Simulation summary

transition-state theory with Eckart tunneling on ωB97M-V//ωB97X-D3(BJ) run on the gas-phase protolysis Pt(MeCp)(CH3)2I + HI → Pt(MeCp)(CH3)I2 + CH4 (remark: this method missed its lab check on rates) finished: log10 of the rate constant in cm³ molecule⁻¹ s⁻¹ (100 °C, high-pressure limit) = -29.0, log10 of the rate constant in cm³ molecule⁻¹ s⁻¹ (200 °C, high-pressure limit) = -25.9, log10 of the rate constant in cm³ molecule⁻¹ s⁻¹ (300 °C, high-pressure limit) = -23.9, log10 of the rate constant in cm³ molecule⁻¹ s⁻¹ (400 °C, high-pressure limit) = -22.4
transition-state theory with Eckart tunneling on PW6B95-D3(BJ)//ωB97X-D3(BJ) run on formation of PtH(CH2CHCH2)2(SiCl3) from Pt(CH2CHCH2)2 and SiHCl3 by gas-phase oxidative addition (remark: the same calculation in ωB97M-V missed its lab check on rates; may be far slower at low pressure) finished: log10 of the rate constant in cm³ molecule⁻¹ s⁻¹ (100 °C, high-pressure limit) = -19.9, log10 of the rate constant in cm³ molecule⁻¹ s⁻¹ (200 °C, high-pressure limit) = -18.9, log10 of the rate constant in cm³ molecule⁻¹ s⁻¹ (300 °C, high-pressure limit) = -18.2, log10 of the rate constant in cm³ molecule⁻¹ s⁻¹ (400 °C, high-pressure limit) = -17.8
transition-state theory with Eckart tunneling on ωB97M-V//ωB97X-D3(BJ) run on gas-phase insertion TiCpCl3 + SiF2 → Ti(SiClF2)CpCl2 (remark: this method missed its lab check on rates; overstated, as the saddle lies below the reactants; may be far slower at low pressure) finished: log10 of the rate constant in cm³ molecule⁻¹ s⁻¹ (100 °C, high-pressure limit) = -16.5, log10 of the rate constant in cm³ molecule⁻¹ s⁻¹ (200 °C, high-pressure limit) = -16.4, log10 of the rate constant in cm³ molecule⁻¹ s⁻¹ (300 °C, high-pressure limit) = -16.2, log10 of the rate constant in cm³ molecule⁻¹ s⁻¹ (400 °C, high-pressure limit) = -16.1
transition-state theory with Eckart tunneling on PBE0-D3(BJ)//ωB97X-D3(BJ) run on gas-phase formation of Al(C2H5)2(CH3S) and C2H6 from Al(C2H5)3 and CH3SH by protonolysis (remark: the same calculation in ωB97M-V missed its lab check on rates) finished: log10 of the rate constant in cm³ molecule⁻¹ s⁻¹ (100 °C, high-pressure limit) = -13.7, log10 of the rate constant in cm³ molecule⁻¹ s⁻¹ (200 °C, high-pressure limit) = -13.9, log10 of the rate constant in cm³ molecule⁻¹ s⁻¹ (300 °C, high-pressure limit) = -14.0, log10 of the rate constant in cm³ molecule⁻¹ s⁻¹ (400 °C, high-pressure limit) = -14.1